{"compound": "V3NbO10", "space_group": "P-4m2, no. 115", "system": "hole carriers", "method": "r2SCAN + spin-orbit coupling", "thermopower at 300 K for a doping level of 1e+18 cm⁻³ [uV/K]": 605, "thermopower at 300 K for a doping level of 1e+19 cm⁻³ [uV/K]": 408, "thermopower at 300 K for a doping level of 1e+20 cm⁻³ [uV/K]": 217, "thermopower at 300 K for a doping level of 1e+21 cm⁻³ [uV/K]": 71}
{"compound": "AuAg5F6", "space_group": "C2/m, no. 12", "system": "CB electrons", "method": "r2SCAN + spin-orbit coupling", "remark": "The undoped crystal's own electrons and holes change the coefficient by 10 μV/K or more up to 10¹⁸ per cm³ at 600 K and up to 10¹⁹ at 900 K, and the second set's often at heavier doping and lower temperature too. Those values hang on the gap, and on giving electrons and holes the same relaxation time. r2SCAN usually makes a gap too narrow. HSE06 gives these bands a gap of 1.76 eV", "thermopower at 300 K for a doping level of 1e+18 cm⁻³ [uV/K]": -541, "thermopower at 300 K for a doping level of 1e+19 cm⁻³ [uV/K]": -344, "thermopower at 300 K for a doping level of 1e+20 cm⁻³ [uV/K]": -157, "thermopower at 300 K for a doping level of 1e+21 cm⁻³ [uV/K]": -35}